## a-InGaZnO (In:Ga:Zn = 3:2:1), In atom (bonded to 6 O; to 5 O without the defect; 3.88 Å from the defect) at an O vacancy (charge 0; the missing O was bonded to 2 In and 1 Ga; nearest metals In at 1.5 Å, In at 1.8 Å, Ga at 2.2 Å, In at 3.6 Å and Ga at 3.7 Å)
LAK on r²SCAN geometries results
remark: such values missed their lab check, which had only other elements; a learned potential made the glass; the structure isn't a minimum in HSE06
QCC C_Q for In-115: 233 MHz

## a-In-Zn-O (cation ratio In:Zn = 5:1), In atom (bonded to 6 O; 2.88 Å from the defect) at interstitial H (charge +1; as a hydroxyl; nearest metals In at 2.6 Å, In at 2.8 Å, In at 2.9 Å, In at 2.9 Å and In at 3.1 Å)
HSE06 on r²SCAN geometries results
remark: such values missed their lab check, which had only other elements; a learned potential made the glass
QCC C_Q for In-115: 141 MHz

## amorphous In-Zn oxide (In:Zn = 1:3), In atom (bonded to 5 O at 2.09 to 2.28 Å), defect-free, quenched sample 6
HSE06 on r²SCAN geometries results
remark: such values missed their lab check, which had only other elements; a learned potential made the glass
QCC C_Q for In-115: -163 MHz

## a-In-Zn-O (cation ratio In:Zn = 1:1), In atom (bonded to 6 O; 3.34 Å from the defect) at interstitial H (charge -1; as a hydroxyl; nearest metals In at 2.5 Å, In at 2.5 Å, In at 2.7 Å, Zn at 2.8 Å and In at 2.9 Å)
r2SCAN results
remark: such values missed their lab check, which had only other elements; a learned potential made the glass; it may ionize in a larger cell; metals trap two of the electrons, and in HSE06 such forms are almost never as stable as charge +1
QCC C_Q for In-115: 150 MHz
EFG asymmetry parameter η: 0.70

## a-InGaZnO (In:Ga:Zn = 1:3:6), In atom (bonded to 6 O; 3.86 Å from the defect) at an O vacancy (charge 0; the missing O was bonded to 1 Ga and 3 Zn; nearest metals Zn at 1.7 Å, Zn at 1.7 Å, Zn at 1.9 Å, Ga at 2.1 Å and Ga at 3.3 Å)
r2SCAN results
remark: such values missed their lab check, which had only other elements; a learned potential made the glass
QCC C_Q for In-115: 178 MHz
EFG asymmetry parameter η: 0.29

## a-InGaZnO (In:Ga:Zn = 1:1:4), In atom (with a share of the trapped electrons; neighbours O at 2.04, 2.10 and 2.16 Å; nearest metal In at 2.77 Å; 2.69 Å from the defect) at interstitial H (charge -1; as a hydroxyl; nearest metals Zn at 2.5 Å, Zn at 2.5 Å, In at 2.7 Å, Zn at 2.7 Å and Zn at 2.8 Å)
LAK on r²SCAN geometries results
remark: such values missed their lab check, which had only other elements; a learned potential made the glass; metals trap two of the electrons, and in HSE06 such forms are almost never as stable as charge +1; includes a lasting rearrangement of the glass
QCC C_Q for In-115: -295 MHz
EFG asymmetry parameter η: 0.76

## a-In-Ga-O (cation ratio In:Ga = 2:1), In atom (bonded to 5 O; to 4 O without the defect; 3.71 Å from the defect) at an O vacancy with one H 2.6 Å away (charge -1; as H on metal; the missing O was bonded to 2 In and 1 Ga; the metals nearest to the vacant site are In at 1.4 Å, In at 1.9 Å, Ga at 2.2 Å, In at 3.4 Å and In at 3.4 Å)
HSE06 on r²SCAN geometries results
remark: such values missed their lab check, which had only other elements; a learned potential made the glass; metals trap two of the electrons, and in HSE06 such forms are almost never as stable as charge +1
QCC C_Q for In-115: 236 MHz

## a-In-Ga-O (cation ratio In:Ga = 3:1), In atom (bonded to 6 O; 3.92 Å from the defect) at an O vacancy (charge +2; the missing O was bonded to 4 In; nearest metals In at 2.5 Å, In at 2.6 Å, In at 2.7 Å, In at 2.8 Å and Ga at 2.9 Å)
HSE06 on r²SCAN geometries results
remark: such values missed their lab check, which had only other elements; a learned potential made the glass
QCC C_Q for In-115: 167 MHz

## a-In-Zn-O (cation ratio In:Zn = 2:1), In atom (bonded to 5 O; to 6 O without the defect; 2.61 Å from the defect) at interstitial H (charge -1; as a hydroxyl; nearest metals In at 2.5 Å, Zn at 2.5 Å, In at 2.6 Å, In at 2.7 Å and In at 3.0 Å)
LAK on r²SCAN geometries results
remark: such values missed their lab check, which had only other elements; a learned potential made the glass; it may ionize in a larger cell; metals trap two of the electrons, and in HSE06 such forms are almost never as stable as charge +1
QCC C_Q for In-115: 250 MHz

## a-InGaZnO (In:Ga:Zn = 2:3:1), In atom (bonded to 5 O; 3.77 Å from the defect) (the lower in coupling of 2 such) at interstitial H (charge -1; as H on metal; nearest metals Ga at 1.6 Å, In at 2.0 Å, Zn at 3.0 Å, Ga at 3.1 Å and In at 3.5 Å)
LAK on r²SCAN geometries results
remark: such values missed their lab check, which had only other elements; a learned potential made the glass; usually not the lowest form at this charge; includes a lasting rearrangement of the glass
QCC C_Q for In-115: -160 MHz

## amorphous In-Ga oxide (In:Ga = 1:2), In atom (bonded to 6 O at 2.11 to 2.47 Å), defect-free, quenched sample 5
HSE06 on r²SCAN geometries results
remark: such values missed their lab check, which had only other elements; a learned potential made the glass
QCC C_Q for In-115: 295 MHz

## a-InGaZnO (In:Ga:Zn = 3:1:2), In atom (bonded to 5 O; 3.47 Å from the defect) at an O vacancy with one H 2.0 Å away (charge -1; as H on metal; the missing O was bonded to 3 In; the metals nearest to the vacant site are In at 1.7 Å, In at 1.7 Å, In at 2.2 Å, Ga at 3.6 Å and Ga at 3.6 Å)
LAK on r²SCAN geometries results
remark: such values missed their lab check, which had only other elements; a learned potential made the glass; metals trap two of the electrons, and in HSE06 such forms are almost never as stable as charge +1
QCC C_Q for In-115: 162 MHz

## a-InGaZnO (In:Ga:Zn = 10:1:1), In atom (bonded to 5 O; 2.49 Å from the defect) at an O vacancy holding two H (charge 0; as two H on metals; the missing O was bonded to 3 In and 1 Ga; nearest metals Ga at 1.8 Å, In at 2.3 Å, In at 2.4 Å, In at 2.5 Å and In at 3.6 Å)
LAK on r²SCAN geometries results
remark: such values missed their lab check, which had only other elements; a learned potential made the glass; includes a lasting rearrangement of the glass
QCC C_Q for In-115: 148 MHz

## a-InGaZnO (In:Ga:Zn = 4:1:1), In atom (bonded to 5 O at 2.08 to 2.17 Å), defect-free, quenched sample 5
r2SCAN results
remark: such values missed their lab check, which had only other elements; a learned potential made the glass
QCC C_Q for In-115: 371 MHz
EFG asymmetry parameter η: 0.16

## a-InGaZnO (In:Ga:Zn = 2:1:3), In atom (bonded to 6 O; 2.68 Å from the defect) at interstitial H (charge +1; as a hydroxyl; nearest metals In at 2.7 Å, In at 2.8 Å, Zn at 2.8 Å, Zn at 2.8 Å and Ga at 3.1 Å)
r2SCAN results
remark: such values missed their lab check, which had only other elements; a learned potential made the glass; includes a lasting rearrangement of the glass
QCC C_Q for In-115: 75 MHz
EFG asymmetry parameter η: 0.36

## In2O3 with an amorphous structure, In atom (bonded to 5 O; 3.18 Å from the defect) at interstitial H (charge -1; as a hydroxyl; nearest metals In at 2.6 Å, In at 2.7 Å, In at 2.9 Å, In at 3.2 Å and In at 3.2 Å)
LAK on r²SCAN geometries results
remark: such values missed their lab check, which had only other elements; a learned potential made the glass; metals trap two of the electrons, and in HSE06 such forms are almost never as stable as charge +1; includes a lasting rearrangement of the glass
QCC C_Q for In-115: 107 MHz

## a-InGaZnO (In:Ga:Zn = 3:1:1), In atom (bonded to 5 O; 3.98 Å from the defect) at an O vacancy with one H 2.7 Å away (charge -1; as H on metal; the missing O was bonded to 2 In and 1 Ga; the metals nearest to the vacant site are In at 1.5 Å, Ga at 1.7 Å, In at 2.9 Å, Zn at 3.2 Å and In at 3.3 Å)
LAK on r²SCAN geometries results
remark: such values missed their lab check, which had only other elements; a learned potential made the glass; metals trap two of the electrons, and in HSE06 such forms are almost never as stable as charge +1; includes a lasting rearrangement of the glass
QCC C_Q for In-115: -236 MHz

## amorphous In-Ga oxide (In:Ga = 1:1), In atom (bonded to 6 O at 2.13 to 2.28 Å), defect-free, quenched sample 7
r2SCAN results
remark: such values missed their lab check, which had only other elements; a learned potential made the glass
QCC C_Q for In-115: 128 MHz
EFG asymmetry parameter η: 0.48

## a-InGaZnO4 (cooling rate 270 K/ps), In atom (bonded to 4 O; to 5 O without the defect; 1.77 Å from the defect) at an O vacancy with one H 3.5 Å away (charge -1; as H on metal; the missing O was bonded to 1 In and 3 Zn; the metals nearest to the vacant site are In at 1.6 Å, In at 1.8 Å, Zn at 2.0 Å, Zn at 3.6 Å and In at 3.9 Å)
LAK on r²SCAN geometries results
remark: such values missed their lab check, which had only other elements; a learned potential made the glass; metals trap two of the electrons, and in HSE06 such forms are almost never as stable as charge +1; includes a lasting rearrangement of the glass
QCC C_Q for In-115: -208 MHz

## a-InGaZnO (In:Ga:Zn = 1:4:1), In atom (bonded to 6 O; 3.24 Å from the defect) at an O vacancy (charge +2; the missing O was bonded to 1 In and 2 Ga; nearest metals In at 1.8 Å, Ga at 2.2 Å, Ga at 2.5 Å, In at 3.2 Å and Ga at 3.5 Å)
r2SCAN results
remark: such values missed their lab check, which had only other elements; a learned potential made the glass; includes a lasting rearrangement of the glass
QCC C_Q for In-115: -70 MHz
EFG asymmetry parameter η: 0.11

## a-InGaZnO (In:Ga:Zn = 2:1:2), In atom (bonded to 6 O; 3.58 Å from the defect) at interstitial H (charge -1; as H on metal; nearest metals Zn at 1.7 Å, Ga at 2.0 Å, Zn at 2.0 Å, Ga at 3.1 Å and Zn at 3.2 Å)
HSE06 on r²SCAN geometries results
remark: such values missed their lab check, which had only other elements; a learned potential made the glass; usually not the lowest form at this charge
QCC C_Q for In-115: -287 MHz